We ran DFT-r2SCAN on an O atom (bonded to 2 In, 1 Ga and 1 Zn; 2.67 Å from the defect) at an O vacancy holding one H (charge -1; as H on metal; the missing O was bonded to 3 In; nearest metals In at 2.1 Å, In at 2.1 Å, In at 2.2 Å, Ga at 3.3 Å and In at 3.3 Å) in a-In–Ga–Zn–O with cation ratio In:Ga:Zn = 2:1:2 (remark: such values missed their lab check; a learned potential made the glass; metals trap two of the electrons, and in HSE06 such forms are almost never as stable as charge +1) and found that its oxygen-17 quadrupolar coupling C_Q is -2.76 MHz and its asymmetry η_Q of the quadrupole coupling tensor is 0.75.
When the Fᵢ-Ge_{Ga} associate in alpha-GaN (charge 0, atom: N with 1 Ge at 1.92 Å and 3 Ga at 1.98 Å, 1.9 Å from the defect) is calculated with r2SCAN ΔSCF (remark: such values missed their lab check), the N 1s XPS chemical shift relative to the defect-free host is 0.41 eV, the initial-state contribution to the N 1s core-level shift relative to the perfect crystal is 0.48 eV and the ΔE_B(N 1s) due to final-state effects (vs. the pristine host) is -0.07 eV.
When the reaction Si-O + HF → Si-F + H-O of one molecule with one Si-O bond in amorphous organosilicate dielectric (SiCOH) containing one -CH3 group per silicon atom (simulated as Si₂₂C₂₂O₃₃H₆₆) (lowest found in a search over such bonds) is calculated with rev-vdW-DF2 on r2SCAN+rVV10 geometries (remark: barely checked against measurements; the glass is a bond-switching model; probably about 0.2 eV too low, to judge by coupled cluster on molecules; a higher saddle may lie on the way), the transition-state energy relative to the gas-phase molecule and pristine glass is 0.55 eV.
We ran ωB97M-V/SMD//B3LYP-D4 on the aqueous cleavage of the Si-O bond of Si(OSi(OH)3)F2-OSi(OH)3 (a cluster model of SiO2) by OH⁻ (3 further explicit waters, etchant at 1 mol/L, associative path) (remark: this method missed its lab check) and found that its Gibbs free energy of activation ΔG‡ at 25 °C for the greatest climb from the reactants or any previously reached minimum is 51.1 kJ mol⁻¹ and its log₁₀(k_TST/s⁻¹) per bond (25 °C, [etchant] = 1 M) is 3.8.
When an O atom (bonded to 2 In and 1 Zn; 3.16 Å from the defect) at an O vacancy holding one H (charge -1; as H on metal; the missing O was bonded to 2 In and 2 Ga; nearest metals Ga at 1.8 Å, Ga at 2.3 Å, In at 2.5 Å, Zn at 3.4 Å and In at 3.5 Å) in amorphous InGaZnO4 (cooled at 270 K/ps) is calculated with HSE06 on r2SCAN geometries (remark: such values missed their lab check; a learned potential made the glass; the structure isn't a minimum in HSE06; it may ionize in a larger cell; metals trap two of the electrons, and in HSE06 such forms are almost never as stable as charge +1; includes a lasting rearrangement of the glass), the oxygen-17 quadrupolar coupling C_Q is 5.32 MHz.
We ran HISS on defect complex of an oxygen vacancy and an added nitrogen atom near the a-Al₂O₃/a-InGaZnO₄ heterointerface (5.1 Å into the amorphous Al2O3 from interface 1) (remark: one site in one model; a nearby site is lower; a lower state of another sort isn't counted; a lower structure may be missing; not checked against measurements) and found that its binding energy E_b referenced to an isolated N atom, positive for a bound state, for the Fermi level at the valence band maximum of amorphous InGaZnO₄ is 0.08 eV, its energy released on binding a free N atom, with the Fermi level at mid-gap of amorphous InGaZnO₄ is 1.86 eV and its nitrogen binding energy (positive when bound, relative to the free atom) for E_F at the bottom of the conduction band of amorphous InGaZnO₄ is 5.82 eV.
When the reaction RuO4 → RuO3* + O* at a full inhibitor layer of ethanol (bound by EtOH → C2H5O* + ½ H2; 6.7 per nm²) on clean TiN(100) (1.78 nm² cell) is calculated with r2SCAN+rVV10 (remark: not checked against measurements; a higher saddle may lie on the way; a surface atom is drawn up, over an unknown barrier; from a constrained structure, not a true saddle), the apparent barrier (transition state vs. separated reactants) is -3.44 eV and the transition-state energy difference between the inhibited and uninhibited surfaces (inhibited − uninhibited, each at its best site) is 3.55 eV.
We ran RPBE//rev-vdW-DF2 on the reaction MoOF4* + B* → MoOF3* + BF* on Mo(110) (remark: this method puts whole depositions too far uphill) and found that its ΔE of reaction with adsorbates at infinite separation is -1.35 eV.
When a C atom (in C8H25N4Sn; bonded to 3 H and N; one of 8 alike) of reacted Sn(NMe2)4 (turned into C8H25N4Sn (with H from the slab, on Hf and O)) on amorphous HfO₂ surface at a coverage of 6.7 OH per nm² (coverage 0.84 per nm²) is calculated with r2SCAN ΔSCF on r2SCAN+rVV10 geometries (remark: its lab check passed, but had no case like this; one small patch, and a learned potential made the glass; other products may be lower), the C 1s binding energy (referenced to the vacuum level of the adsorbate-free surface, calibrated to one measured line) is 290.39 eV.
When gaseous TiCl3(OMe) (name: trichloro(methoxo)titanium) is calculated with ωB97X-D3(BJ), the ZPVE is 1.269 eV.
We ran scalar-relativistic ωB97M-V on an isolated pair of neutral Lu and Hf atoms (lowest electronic state found, relative to the separate atoms) (remark: not checked against measurements) and found that its interaction energy ΔE_int at 0.9 Å is 429.7 eV and its interaction energy ΔE_int at 1 Å is 255.5 eV.
We ran transition-state theory on rev-vdW-DF2//r2SCAN+rVV10 on bis(hexafluoroacetylacetonato)copper adsorbed on Cu (111), bare (1.48 nm² cell) (remark: this method missed its lab check on desorption; a lower, reacted state exists; the adsorbed molecule has a nearly broken bond) and found that its k_B T² d ln k_des/dT for molecular desorption at 250 °C is 1.31 eV, its base-10 logarithm of the rate constant for desorption of the intact molecule in s⁻¹ at 150 °C is 0.9, its base-10 logarithm of the rate constant for desorption of the intact molecule in s⁻¹ at 250 °C is 3.9, its base-10 logarithm of the rate constant for desorption of the intact molecule in s⁻¹ at 350 °C is 5.9 and its base-10 logarithm of the rate constant for desorption of the intact molecule in s⁻¹ at 450 °C is 7.4.
When H loss from cyclo[CH(CH₃)CH₂CH₂CH₂CH₂]* to the surface, giving cyclo[C(CH₃)CH₂CH₂CH₂CH₂]* + H*, on Ru(0001) is calculated with harmonic transition-state theory on rev-vdW-DF2 (remark: this method missed its lab check on barriers), the 200 °C forward rate constant, log10(k/s⁻¹) is 5.4, the 300 °C forward rate constant, log10(k/s⁻¹) is 6.6, the 400 °C forward rate constant, log10(k/s⁻¹) is 7.5, the log10 of the reverse reaction rate per site in s⁻¹ at unit coverages and 300 °C is 6.4 and the log10 of the reaction probability per incident gas molecule at 300 °C is -3.3.
When the reaction SiH2Cl* + H* → SiH2* + HCl(g) (elimination from an adsorbed fragment; the group's Cl leaves with the other site's H, and its Si atom bonds to that site) at two neighbouring rebonded atoms at a step's foot (Si-SiH2Cl and Si-H) on otherwise H-saturated Si(001)(2×1) containing rebonded SB steps (4.73 nm² cell) is calculated with r2SCAN+rVV10, the transition-state interatomic distance of the Cl–H bond made in the reaction is 1.73 Å, the transition-state interatomic distance of the Si–Si bond made in the reaction is 2.70 Å, the transition-state interatomic distance of the Si–Cl bond broken in the reaction is 3.00 Å, the transition-state interatomic distance of the Si–H bond broken in the reaction is 1.84 Å and the lower bound on the imaginary vibrational wavenumber of the transition state is 820 cm-1.
When hydroxylated α-Al2O3(0001), with 15.3 bridging OH per nm², after replacing 15.3 OH per nm² by Cl (1.37 nm² cell) is calculated with r2SCAN+rVV10 (remark: a rebuilt layer, which a real surface needn't reach), the initial-state mean Bader charge of the surface aluminum atoms that go on to bond 2 added Cl is 2.60 e, the Q_Bader (mean, after modification) of surface Al bonded to 2 added Cl is 2.56 e, the pre-modification average Al–O back-bond distance (bonds that remain unbroken) at surface Al sites that bind 2 added Cl is 1.892 Å and the final mean length of surviving Al–O back bonds at surface Al coordinated by 2 added Cl is 1.830 Å.
When ScHCl [R3̄m] (r2SCAN structure) is calculated with r2SCAN + Boltzmann transport with a constant mean free path (remark: this method missed its lab check; without dispersion, so weakly bound layers or chains may lie too far apart; so anisotropic that a polycrystal's value can lie far from the mean; numerically unsure, as it hardly conducts in one direction), the apparent charge-carrier density from the modulus of the mean Hall constant at 295 K is 0.0957 ×10²² cm⁻³.
We ran rev-vdW-DF2 on the reaction SiN(CH3)2* + H* → HN(CH3)2* + Si* on Si-terminated hexagonal MoSi2(10-11) (remark: this method missed its lab check; the saddle is only one stage's, and another may be higher; DFT didn't follow the whole path) and found that its barrier height from the separately adsorbed reactants is 1.30 eV.
When InP [F4̄3m] (in compression along [111], other stresses relaxed) is calculated with DFT-r2SCAN, the E_strain at 23.1% compressive strain is 454.5 meV/atom, the E_strain at 24% compressive strain is 486.3 meV/atom and the E_strain at 26% compressive strain is 554.4 meV/atom.
When an isolated pair of neutral Cd and Hg atoms (lowest electronic state found) is calculated with scalar-relativistic r2SCAN, the HOMO energy at 1.5 Å is -3.90 eV, the HOMO energy at 1.6 Å is -4.05 eV, the HOMO energy at 1.8 Å is -4.34 eV, the HOMO energy at 2 Å is -4.55 eV, the HOMO energy at 2.2 Å is -4.73 eV and the HOMO energy at 2.4 Å is -4.90 eV.
We ran rev-vdW-DF2//PBE0-D3(BJ) on the gas-phase reaction Al(CH3)BrCl → AlCl + CH3Br (remark: not checked against measurements) and found that its reaction enthalpy at 298 K is 257.9 kJ mol⁻¹.
We ran PBEsol + a wind-force scattering model on the jump of one host Al atom into a neighboring Al vacancy in PtAl2 [Fm-3m] (2.95 Å jump with fractional vector 0, 0, 0.5) (remark: the same calculation in r2SCAN missed its lab check; its sign is often wrong in transition metals) and found that its electron-wind coefficient K = Z*_wind ρ for current along the jump (negative for a push along the electron flow) is -35 micro-ohm cm.
When the reaction RhF* + H* → Rh* + HF* on Al/Rh-terminated RhAl(110) is calculated with optB88-vdW//rev-vdW-DF2 (remark: the same calculation in rev-vdW-DF2 missed its lab check; the saddle is only one stage's, and another may be higher; DFT didn't follow the whole path), the barrier height from the separately adsorbed reactants is 0.63 eV.
We ran transition-state theory on optB88-vdW//r2SCAN+rVV10 on the reaction Mo(C6H6)2 → C12H11Mo* + H* (by C-H scission) on W (110), bare (1.13 nm² cell, gas at 10 Pa) (remark: r2SCAN+rVV10 missed its lab check on sticking probabilities; crowded by its periodic images; the adsorbed molecule has a nearly broken bond) and found that its Arrhenius activation energy of the reaction from the adsorbed state at 250 °C is 1.14 eV and its lg(k/s⁻¹) for the reaction starting from the adsorbed state, 250 °C is 3.8.
When the In + NCO dissociation channel of the isolated In(NCO) molecule is calculated with ωB97M-V//ωB97X-D3(BJ) (remark: not checked against measurements), the 0 K bond dissociation energy is 4.13 eV.
We ran ωB97M-V//ωB97X-D3(BJ) on gaseous SiO (name: silicon monoxide) and found that its change in cation energy upon geometry optimization from the neutral structure is -0.01 eV.
We ran r2SCAN-D4/SMD//B3LYP-D4 with no outer waters on the reaction [Cd(NO₃)(H₂O)₅]⁺ + NO₃⁻ ⇌ [Cd(NO₃)₂(H₂O)₄] + H₂O in water (ligand, in any protonation state: nitrate) (remark: the same calculation in ωB97M-V/SMD missed its lab check; the method's mean absolute error on like measurements is 8.8 log units) and found that its base-10 logarithm of the binding constant K at 25 °C is 1.4.
We ran r2SCAN-D4//ωB97X-D3(BJ) on the gas-phase ligand exchange Cu(Me-amd) + Al(CH3)3 → Cu(CH3) + Al(Me-amd)(CH3)2 (Me-amd: N,N'-dimethylacetamidinate) (remark: not checked against measurements) and found that its TS enthalpy at 298 K relative to separated reactants (singlet pathway, step 2 of 2) is -240.2 kJ mol⁻¹.
When an intermediate along the protonolysis pathway MoO₂Br₂(g) + N₂H₄(g) → MoO₂(NH₂NH)Br(g) + HBr(g) (singlet, whose only reacting bonds are the old H-N and the new Mo-N) is calculated with ωB97X-D3(BJ), the scissile Mo–Br bond distance is 4.13 Å, the MBO of the Mo–Br bond that breaks in the reaction is 0.04, the scissile H–N bond distance is 1.08 Å, the MBO of the H–N bond that breaks in the reaction is 0.76, the distance between the Mo and N atoms that become bonded in the reaction is 2.10 Å and the bond order (Mayer) of the Mo–N bond formed on going from reactants to products is 1.14.
When P substituting for W at the coincidence interface of tetragonal WSi2(110) with Ti-terminated TiN(111) (one solute atom per 0.71 nm², matched at 4:9 surface cells, rotated by 0.2°, TiN strained by 1.2% and 0.4%) is calculated with DFT-PBEsol (remark: the same calculation in r2SCAN missed its lab check; an idealized interface, with no sites tried inside the TiN; the conductor would break within itself first), the Rice-Wang change in cleavage work per impurity atom (negative when embrittling), impurity left on the WSi₂ side of the cleaved interface is -0.87 eV.
When gaseous Ti(OMe)3(OtBu) is calculated with PBE0-D3(BJ), the permanent electric dipole moment is 0.31 D, the E_HOMO is -7.59 eV, the theoretical H-L gap is 7.09 eV, the zero-point vibrational correction is 657.5 kJ mol⁻¹, the standard molar entropy S°_m(298 K) is 599 J/(mol K) and the strongest IR band position (harmonic) is 1191 cm-1.
We ran r2SCAN+rVV10 on O-deficient t-Hf₀.₂₅Zr₀.₇₅O₂ (P42/nmc) with 4.69% of O sites vacant and uncompensated (stress-free, one quasi-random Zr24Hf8O61 cell) (remark: this method missed its lab check) and found that its ΔE relative to the polar Pca2_1 phase is 27.4 meV per formula unit.
When a Ga atom (bonded to 5 O; 3.74 Å from the defect) at interstitial H (charge +1; as a hydroxyl; nearest metals Zn at 2.5 Å, Zn at 2.5 Å, Zn at 2.5 Å, Ga at 3.2 Å and Ga at 3.2 Å) in a-In–Ga–Zn–O with cation ratio In:Ga:Zn = 1:2:1 is calculated with DFT-r2SCAN (remark: not checked against measurements; a learned potential made the glass; without the cell's charged background, about 0.2 eV higher per unit of positive charge; with the core hole its sign may differ), the initial-state Ga 1s core-level binding energy shift relative to the Ga average in the defect-free film is -0.28 eV and the change in the atom's initial-state Ga 1s binding energy on introducing the defect is 0.01 eV.